DFT results

Formula  Symmetry  System  Theory  Remark  CBM effective mass [m₀]  observed
ZrSiO4  P2/c, monoclinic  at 8 GPa  GGA-PBEsol  -  1.55  -
BaSrTi2O6  Pm, monoclinic  +3% uniaxial strain along [100]  LDA+U  -  0.71  -
HfZrS4  P4/nbm  -  GGA-PBE  -  0.57  -
SnSi3O8  P2/m, monoclinic  -  rev-vdW-DF2  -  0.41  -
beta-Cu2HgI4  I-42m  +2.4% biaxial strain in the (100) plane  r²SCAN  -  0.24  -
TiSiC2  P3m1, trigonal  on the lattice of HfSiC2  GGA-PBEsol  doubtful  1.12  -
ScGeSe2I  I-4m2, tetragonal  -  GGA-PBEsol  -  0.21  -
AlB3N3P  Cm, monoclinic  +2% biaxial strain in the (001) plane  GFN1-xTB (tight binding)  -  1.22  -
BeZnSTe  Cm  +1.6% biaxial strain in the (001) plane, other dimensions held  r²SCAN  doubtful  0.43  -
WMoO6  -  2D sheet, +0.8% biaxial strain in its plane  GGA-PBEsol  doubtful  0.63  -
Al3As2Sb  Imm2  -  GGA-PBE  -  0.34  -
SrYbMg4Sb4  P2/m, monoclinic  -  PBEsol+U  -  0.26  -
Mo4SSe7  P3m1, trigonal  +1% biaxial strain in the (0001) plane, other dimensions held  GFN1-xTB (tight binding)  doubtful: it relaxed to a cell whose proportions differ from the given one's by over 8%  0.88  -
GdGaO3  R3c  -  PBE+U  -  0.42  -
ZrSnS3Se  P3m1, trigonal  -  GLLB-SC  -  0.47  -
WMo3S3Te5  Pm, monoclinic  at 1 GPa  vdW-DF  -  0.77  -
Rb2TaNbO6  Pmm2  at 20 GPa  GGA-PBE  -  0.38  -
Sc2InN3  P-3m1  -1% biaxial strain in the (10-10) plane  r²SCAN  doubtful  0.56  -
RbO3Br  R3m  -  GGA-PBE  -  0.89  -
tetragonal Ru2Si3  -  -0.75% biaxial strain in the (001) plane  GGA-PBEsol  -  1.36  unstrained Ru2Si3 (orthorhombic, Pbcn): electron mass = 3.9 m_e (derived from temperature dependence of transport, Hall mobility and Seebeck)
SnGe2SiO8  Pmmm, orthorhombic  +2% uniaxial strain along [010], other dimensions held  GGA-PBE  -  0.21  -
SrCaAsI  Pmm2  -  LAK  -  0.32  -
YNbO4  Cmmm  -  PBEsol+U  -  0.87  -
Cu2AlGaO4  P-3m1, trigonal  -3% biaxial strain in the (0001) plane  TPSS  -  0.53  -
In3GaSe3S  P3m1, trigonal  +1% biaxial strain in the (0001) plane, other dimensions held  PBE+D3(BJ)  -  0.07  -
Cd3SeTe2  Imm2, orthorhombic  +1.5% biaxial strain in the (010) plane  GGA-PBEsol  -  0.05  -
PbGeO2  -  2D sheet  r²SCAN  -  0.72  -
Cu2ScGaO4  P-3m1, trigonal  -  GGA-PBE  -  0.47  -
SnGe3Si2N8  Pm  -  r²SCAN  -  0.31  -
Hf3SnO8  P4/mmm, tetragonal  -  GGA-PBEsol  -  0.36  -
InAl3As4  P-43m, cubic  +0.75% uniaxial strain along [001]  GLLB-SC  -  0.13  -
Cd2SSe  P3m1  +1% biaxial strain in the (0001) plane  GGA-PBEsol  -  0.07  -